When gaseous Bi(OtBu)⁺ (doublet, cation of: (tert-butoxo)bismuth) is calculated with ωB97X-D3(BJ), the distance between Bi and O is 1.955 Å.
We ran r2SCAN+rVV10 on a Mo atom (bonded to 5 Cl, and to 4 Co of the surface) of intact adsorbed MoCl5 on adsorbate-free Co (0001) facet (coverage 1.19 × 10¹⁴ cm⁻²) (remark: at best metastable, as a reacted form is lower) and found that its smallest bonded Mo–Cl distance is 2.33 Å, its longest Mo–Cl bond is 2.57 Å, its shortest Mo–Co bond length to the surface is 2.57 Å, its d_max(Mo–Co_surf) is 3.06 Å and its z coordinate relative to the highest non-hydrogen atom of the slab without adsorbate is 2.2 Å.